DFT results

tetragonal copper zinc lead selenide Cu₂ZnPbSe₄ (I4̄, No. 82) by HISS (remark: doubtful) → computed band-gap energy 0.55 eV
rhombohedral boron suboxide (B₆O) (R3̄m, No. 166), at 2 GPa by r2SCAN → minimum optical phonon frequency ω_min at the Γ point (imaginary modes negative) 385.2 cm-1, orientation-averaged phonon thermal conductivity at 300 K 258.0 W m⁻¹ K⁻¹, phonon thermal conductivity perpendicular to the c-axis at 300 K 283.3 W m⁻¹ K⁻¹, c-axis component of the lattice thermal conductivity tensor at 300 K 207.3 W m⁻¹ K⁻¹, direction-averaged lattice contribution to the thermal conductivity at 300 K with every element isotopically pure 297.7 W m⁻¹ K⁻¹
orthorhombic barium silver tin sulfide BaAg₂SnS₄ (I222, No. 23) by evGW@r2SCAN → computed band-gap energy 1.82 eV; vs experiment: band gap 1.77 eV (orthorhombic, single crystal)
cubic aluminum nitride (AlN) (F4̄3m, No. 216) by G0W0+BSE → BSE refractive index at 589 nm 2.178; vs experiment: AlN (P63mc): refractive index 2.15 (infrared)
InSe3 (P1) by rVV10 → bulk modulus 22 GPa
K2Ca2BiAs (P4mm), +1.5% biaxial strain in the (001) plane by r2SCAN → strain perpendicular to the (001) plane -1.304 %
monoclinic copper aluminum sulfide (CuAlS₂) (C2, No. 5) by PBE0 → computed smallest direct gap 4.131 eV; vs experiment: CuAlS2 (chalcopyrite, I-42d): band gap 3.5 eV (298 K)
InGa3AsBi3 (Amm2) by HSE06 → ΔEf -0.11 eV per atom
monoclinic Zn₂CdGe₃As₆ (C2, No. 5) by r2SCAN → ΔEf -0.16 eV per atom
orthorhombic ordered Rb₀.₅Na₀.₅Mg₀.₅Zn₀.₅As (Pmm2, No. 25) by HSE06 → computed band-gap energy 0.95 eV
orthorhombic Nb-Ru-Mo compound NbRuMo₂ (Imm2, No. 44) by optB88-vdW → average volume per atom 16.0 Å3/atom
monoclinic Cs₂AcLaTeS₃ (Pm, No. 6) by PBEsol → bulk modulus 33 GPa
α-quartz germanium oxide, +1.5% biaxial strain in the (0001) plane by PET-OMAD-S (machine-learned potential) → E_strain 1.227 meV atom⁻¹, average in-plane normal stress (+ tensile, − compressive) 0.948 GPa
wurtzite silicon carbide, +0.8% biaxial strain in the (11-20) plane by r2SCAN → E_strain 2.367 meV atom⁻¹, average in-plane normal stress (+ tensile, − compressive) 4.536 GPa
cubic Mg-Zr-Cu compound Mg₃ZrCu₄ (Im3̄m, No. 229) by r2SCAN → density ρ 5.454 g cm⁻³, mean nearest-neighbour (NN) spacing 2.745 Å, lattice parameter a 6.339 Å, ⟨d⟩ from the Cu site to its 8 NNs 2.745 Å
orthorhombic francium gold bromide Fr₄AuBr₃ (Cmmm, No. 65) by PET-MAD-S 1.6 (machine-learned potential) → minimum optical phonon frequency ω_min at the Γ point (imaginary modes negative) 10.24 cm-1